First-principles data

Compound, Symmetry, Case, Method, Remark, Surface energy γ [J/m²]
tetragonal LaRuAsO, No. 129, "(100) slab, 6.1 Å film", MACE-MPA-0 (machine-learned potential), -, 1.29
tetragonal LiNbWO₆, No. 113, "(100) slab, 9.4 Å film", r²SCAN+rVV10, doubtful: it includes the strain energy of another functional's geometry, 1.08
tetragonal W₃GeSi₅, No. 107, "(110) slab, 9.1 Å film", PBEsol, -, 2.40
tetragonal KAg₂PSe₄, No. 121, "(100) slab, 6.8 Å film", HSE06, -, 0.13